Formula & Case & Functional & Remark & Result \\
\hline
SiO2 on Si(001) (model 2) & O dangling bond (backed by one Si) (charge -1; 2.6 Å into the amorphous SiO2 from the interface; nearest its centre are O at 0.0 Å, Si at 1.6 Å and Si at 1.8 Å) in a stack & PBEsol on HSE06 geometries & atoms' shifts narrowly missed their lab check; one small model of the interface & defect-induced initial-state ΔEB(O 1s) for one atom at a distance of 0.0 Å from the defect center -2.23 eV; defect-induced initial-state ΔEB(Si 2p) for one atom at a distance of 1.6 Å from the defect center -1.40 eV; defect-induced initial-state ΔEB(Si 2p) for one atom at a distance of 1.8 Å from the defect center -1.06 eV; defect-induced initial-state ΔEB(O 1s) for one atom at a distance of 2.3 Å from the defect center -1.65 eV; defect-induced initial-state ΔEB(O 1s) for one atom at a distance of 2.4 Å from the defect center -1.29 eV; defect-induced initial-state ΔEB(O 1s) for one atom at a distance of 2.5 Å from the defect center -1.28 eV \\
4H-SiC/SiO2 heterostructure formed on the polar faces (model no. 3) & C dangling bond (backed by three Si) (charge -1; 0.8 Å into the 4H-SiC from the interface at the C face (000-1) of 4H-SiC; nearest its centre are C at 0.0 Å, Si at 1.8 Å and Si at 1.8 Å) in a stack & PBEsol on HSE06 geometries & atoms' shifts narrowly missed their lab check; one small model of the interface & initial-state O 1s core-electron binding energy shift (ΔCEBE) induced by the defect on one atom lying 3.2 Å from its centre, the higher in value of 2 classes at that radius -0.50 eV \\
orthorhombic Hf0.5Zr0.5O2(100)/amorphous SiO2 stack & interstitial H (charge +1; 2.2 Å into the orthorhombic Hf0.5Zr0.5O2 from the interface; nearest its centre are H at 0.0 Å, O at 1.0 Å and O at 1.8 Å) in a stack & PBEsol on HSE06 geometries & atoms' shifts narrowly missed their lab check; one small model of the interface; the alloy is an ordered stand-in & defect-induced O 1s XPS binding energy shift in the initial-state approximation for an atom located 3.4 Å from the center of the defect, ranked 2nd of the 3 types there in descending order of value 0.24 eV; change in O 1s binding energy on introducing the defect (initial-state model, single-atom value, highest among 3 kinds of site 3.4 Å from the defect centre) 0.33 eV; defect-induced initial-state ΔEB(O 1s) for one atom at a distance of 3.5 Å from the defect center 0.11 eV \\
HfO2 (monoclinic, (010) orientation) between TiN(001) electrode layers & N on O's site (2.1 Å into the monoclinic HfO2(010) from the electrode's outer plane; nearest its centre are N at 0.0 Å, Ti at 1.9 Å and Hf at 1.9 Å) in a stack & PBEsol on r²SCAN geometries & atoms' shifts narrowly missed their lab check; one small model of the interface; the stack has a lower, rebuilt form; includes a wider rearrangement of the stack; atoms move off their sites & defect-induced initial-state ΔEB(O 1s) for one atom at a distance of 3.3 Å from the defect center -0.66 eV; defect-induced initial-state ΔEB(Ti 2p) for one atom at a distance of 3.4 Å from the defect center -0.08 eV; defect-induced initial-state ΔEB(O 1s) for one atom at a distance of 3.4 Å from the defect center 0.18 eV; defect-induced initial-state ΔEB(Ti 2p) for one atom at a distance of 3.6 Å from the defect center -0.39 eV \\
amorphous HfO2/amorphous SiO2 heterostructure & interstitial H (charge -1; 2.3 Å into the amorphous SiO2 from the interface; nearest its centre are H at 0.0 Å, Si at 1.5 Å and O at 2.4 Å) in a stack & PBEsol on HSE06 geometries & atoms' shifts narrowly missed their lab check; one small model of the interface & defect-induced initial-state ΔEB(O 1s) for one atom at a distance of 2.7 Å from the defect center -0.47 eV; defect-induced initial-state ΔEB(O 1s) for one atom at a distance of 2.8 Å from the defect center -0.23 eV; defect-induced initial-state ΔEB(Si 2p) for one atom at a distance of 2.8 Å from the defect center -0.86 eV; defect-induced initial-state ΔEB(Si 2p) for one atom at a distance of 3.0 Å from the defect center -0.13 eV; defect-induced initial-state ΔEB(O 1s) for one atom at a distance of 3.1 Å from the defect center -0.23 eV; defect-induced initial-state ΔEB(Si 2p) for one atom at a distance of 3.1 Å from the defect center -0.38 eV \\